- boron–neon neutral-atom pair in isolation, lowest state found, E(AB) − E(A) − E(B): scalar-relativistic LDA (remark: not checked against measurements) interaction energy (1.2 Å apart) 3.882 eV, interaction energy (1.3 Å apart) 2.684 eV, interaction energy (1.4 Å apart) 1.905 eV, interaction energy (1.5 Å apart) 1.361 eV, interaction energy (1.6 Å apart) 0.963 eV, interaction energy (1.8 Å apart) 0.445 eV
- an isolated pair of neutral Cu and Ag atoms, lowest electronic state found, relative to the separate atoms: scalar-relativistic Hartree-Fock (remark: not checked against measurements) interaction energy (0.3 Å apart) 8570.9 eV, interaction energy (0.35 Å apart) 5755.6 eV, interaction energy (0.4 Å apart) 3997.2 eV, interaction energy (0.45 Å apart) 2881.5 eV, interaction energy (0.5 Å apart) 2086.3 eV, interaction energy (0.6 Å apart) 1087.3 eV
- an isolated pair of neutral Sc and Ga atoms, lowest electronic state found, relative to the separate atoms: scalar-relativistic MP2 (remark: not checked against measurements) interaction energy (0.2 Å apart) 11867.0 eV, interaction energy (0.25 Å apart) 7219.4 eV, interaction energy (0.3 Å apart) 4664.1 eV, interaction energy (0.35 Å apart) 3185.7 eV, interaction energy (0.4 Å apart) 2278.5 eV, interaction energy (0.45 Å apart) 1646.3 eV
- an isolated pair of neutral Zn and In atoms, lowest electronic state found, relative to the separate atoms: scalar-relativistic Hartree-Fock (remark: not checked against measurements) interaction energy (0.7 Å apart) 682.2 eV, interaction energy (0.8 Å apart) 421.6 eV, interaction energy (0.9 Å apart) 268.8 eV, interaction energy (1 Å apart) 172.1 eV, interaction energy (1.1 Å apart) 107.7 eV, interaction energy (1.2 Å apart) 68.24 eV
- an isolated pair of neutral Nb and Ta atoms, lowest electronic state found, relative to the separate atoms: scalar-relativistic PBE0 (remark: not checked against measurements) interaction energy (0.35 Å apart) 10039.6 eV, interaction energy (0.4 Å apart) 6882.6 eV, interaction energy (0.45 Å apart) 4826.6 eV, interaction energy (0.5 Å apart) 3399.8 eV, interaction energy (0.6 Å apart) 1781.0 eV, interaction energy (0.7 Å apart) 1009.7 eV
- sodium–iron neutral-atom pair in isolation, lowest state found, E(AB) − E(A) − E(B): scalar-relativistic Hartree-Fock (remark: not checked against measurements) interaction energy (0.15 Å apart) 9833.0 eV, interaction energy (0.2 Å apart) 5591.7 eV, interaction energy (0.25 Å apart) 3514.3 eV, interaction energy (0.3 Å apart) 2382.9 eV, interaction energy (0.35 Å apart) 1625.6 eV, interaction energy (0.4 Å apart) 1118.1 eV
- fluorine–sulfur neutral-atom pair in isolation, lowest state found, E(AB) − E(A) − E(B): scalar-relativistic PBE0 (remark: not checked against measurements) interaction energy (0.8 Å apart) 71.42 eV, interaction energy (0.9 Å apart) 37.53 eV, interaction energy (1 Å apart) 18.58 eV, interaction energy (1.1 Å apart) 7.963 eV, interaction energy (1.2 Å apart) 2.048 eV, interaction energy (1.3 Å apart) -1.165 eV
- an isolated pair of neutral F and Rb atoms, lowest electronic state found, relative to the separate atoms: scalar-relativistic PBE0 (remark: not checked against measurements) interaction energy (1 Å apart) 49.67 eV, interaction energy (1.1 Å apart) 30.46 eV, interaction energy (1.2 Å apart) 18.83 eV, interaction energy (1.3 Å apart) 11.34 eV, interaction energy (1.4 Å apart) 6.170 eV, interaction energy (1.5 Å apart) 2.472 eV
- copper–palladium neutral-atom pair in isolation, lowest state found, E(AB) − E(A) − E(B): scalar-relativistic PBE0 (remark: not checked against measurements) interaction energy (1.3 Å apart) 32.95 eV, interaction energy (1.4 Å apart) 20.07 eV, interaction energy (1.5 Å apart) 11.87 eV, interaction energy (1.6 Å apart) 6.676 eV, interaction energy (1.8 Å apart) 1.356 eV, interaction energy (2 Å apart) -0.644 eV
- boron–rhenium neutral-atom pair in isolation, lowest state found, E(AB) − E(A) − E(B): scalar-relativistic LDA (remark: not checked against measurements) interaction energy (0.5 Å apart) 578.3 eV, interaction energy (0.6 Å apart) 322.0 eV
- an isolated pair of neutral F and I atoms, lowest electronic state found, relative to the separate atoms: scalar-relativistic Hartree-Fock (remark: not checked against measurements) interaction energy (1.8 Å apart) -0.798 eV
- an isolated pair of neutral Al and Si atoms, lowest electronic state found, relative to the separate atoms: scalar-relativistic LDA (remark: not checked against measurements) interaction energy (1.5 Å apart) 6.267 eV, interaction energy (1.6 Å apart) 3.225 eV, interaction energy (1.8 Å apart) -0.395 eV, interaction energy (2 Å apart) -2.088 eV, interaction energy (2.2 Å apart) -2.933 eV
- beryllium–vanadium neutral-atom pair in isolation, lowest state found, E(AB) − E(A) − E(B): scalar-relativistic r²SCAN (remark: not checked against measurements; r2SCAN's free V atom has a configuration that isn't the lowest in CCSD(T)) interaction energy (2 Å apart) -0.683 eV
- an isolated pair of neutral Tl atoms, lowest electronic state found, relative to the separate atoms: scalar-relativistic LDA (remark: not checked against measurements; lacks spin-orbit coupling, which matters here) interaction energy (1.2 Å apart) 173.1 eV, interaction energy (1.3 Å apart) 113.5 eV, interaction energy (1.4 Å apart) 73.63 eV, interaction energy (1.5 Å apart) 47.54 eV, interaction energy (1.6 Å apart) 30.50 eV, interaction energy (1.8 Å apart) 11.97 eV
- sodium–cesium neutral-atom pair in isolation, lowest state found, E(AB) − E(A) − E(B): scalar-relativistic r²SCAN (remark: not checked against measurements) interaction energy (3.25 Å apart) -0.252 eV
- an isolated pair of neutral Cd and Sn atoms, lowest electronic state found, relative to the separate atoms: scalar-relativistic r²SCAN (remark: not checked against measurements) interaction energy (0.8 Å apart) 671.6 eV, interaction energy (0.9 Å apart) 423.9 eV, interaction energy (1 Å apart) 275.7 eV, interaction energy (1.1 Å apart) 181.0 eV, interaction energy (1.2 Å apart) 116.8 eV, interaction energy (1.3 Å apart) 75.33 eV
- Zr + Zr system (two neutral atoms in free space), lowest state found, E(AB) − E(A) − E(B): scalar-relativistic MP2 (remark: not checked against measurements) interaction energy (0.3 Å apart) 9835.8 eV, interaction energy (0.5 Å apart) 2387.3 eV, interaction energy (0.6 Å apart) 1313.4 eV, interaction energy (0.7 Å apart) 788.1 eV, interaction energy (0.8 Å apart) 492.7 eV, interaction energy (0.9 Å apart) 310.1 eV
- titanium–bromine neutral-atom pair in isolation, lowest state found, E(AB) − E(A) − E(B): scalar-relativistic MP2 (remark: not checked against measurements) interaction energy (0.9 Å apart) 186.4 eV, interaction energy (1 Å apart) 119.8 eV, interaction energy (1.1 Å apart) 77.74 eV, interaction energy (1.2 Å apart) 51.31 eV, interaction energy (1.3 Å apart) 33.01 eV, interaction energy (1.4 Å apart) 20.56 eV
- arsenic–molybdenum neutral-atom pair in isolation, lowest state found, E(AB) − E(A) − E(B): scalar-relativistic r²SCAN (remark: not checked against measurements) interaction energy (0.7 Å apart) 644.5 eV, interaction energy (0.8 Å apart) 392.6 eV, interaction energy (0.9 Å apart) 249.2 eV, interaction energy (1 Å apart) 160.7 eV, interaction energy (1.1 Å apart) 104.2 eV, interaction energy (1.2 Å apart) 67.98 eV
- selenium–palladium neutral-atom pair in isolation, lowest state found, E(AB) − E(A) − E(B): scalar-relativistic Hartree-Fock (remark: not checked against measurements; the basis may hold a barely bound electron too tightly) interaction energy (0.35 Å apart) 6439.6 eV
- carbon–antimony neutral-atom pair in isolation, lowest state found, E(AB) − E(A) − E(B): scalar-relativistic Hartree-Fock (remark: not checked against measurements) interaction energy (1.1 Å apart) 38.32 eV, interaction energy (1.2 Å apart) 24.01 eV, interaction energy (1.3 Å apart) 14.30 eV, interaction energy (1.4 Å apart) 7.899 eV, interaction energy (1.5 Å apart) 3.811 eV, interaction energy (1.6 Å apart) 1.285 eV
- hafnium–rhenium neutral-atom pair in isolation, lowest state found, E(AB) − E(A) − E(B): scalar-relativistic r²SCAN (remark: not checked against measurements) interaction energy (0.45 Å apart) 7148.5 eV, interaction energy (0.5 Å apart) 5023.6 eV, interaction energy (0.6 Å apart) 2545.4 eV, interaction energy (0.7 Å apart) 1363.9 eV, interaction energy (0.8 Å apart) 766.2 eV, interaction energy (0.9 Å apart) 441.0 eV
- ruthenium–osmium neutral-atom pair in isolation, lowest state found, E(AB) − E(A) − E(B): scalar-relativistic LDA (remark: not checked against measurements) interaction energy (0.9 Å apart) 386.3 eV, interaction energy (1 Å apart) 228.2 eV
- an isolated pair of neutral Li and W atoms, lowest electronic state found, relative to the separate atoms: scalar-relativistic LDA (remark: not checked against measurements) interaction energy (0.125 Å apart) 9296.5 eV, interaction energy (0.15 Å apart) 6629.3 eV, interaction energy (0.2 Å apart) 3662.2 eV, interaction energy (0.25 Å apart) 2218.3 eV, interaction energy (0.3 Å apart) 1445.3 eV, interaction energy (0.35 Å apart) 987.5 eV